formula; space group; system; method; result
calcium niobium oxide (CaNb3O8); Cm; point defect Va_Nb^× (site 2 of 3), cell size N_atoms = 36; PBEsol+DMFT; "maximum long-time d-shell magnetic moment in the paramagnetic phase 0.059 Bohr magnetons; maximum equal-time d-shell moment 1.386 Bohr magnetons"
ilmenite-type zinc metasilicate; R-3; point defect Bi_Zn, on 1 of 8 sublattice sites; HSE06 hybrid DFT; "calculated maximum bandgap in the neighbourhood of the Fermi energy 4.305 eV; calculated gap between the highest occupied and lowest unoccupied levels 0.000 eV"